{"formula": "interface of NaTaO3 with PbSnO3, coherently strained to (001)-oriented GdScO3", "xc": "a dielectric-dependent hybrid+SOC", "remark": "this method failed a lab check: barrier for electrons", "electron barrier from the first layer into the second [eV]": -0.281}
{"formula": "interface of Al0.4375Ga0.5625As with AlAs0.8125P0.1875, coherently strained to (001)-oriented GaAs", "xc": "HSE06+SOC", "electron barrier from the first layer into the second [eV]": -0.356, "hole barrier from the first layer into the second [eV]": 0.400, "computed first layer's gap [eV]": 1.916, "computed second layer's gap [eV]": 1.959}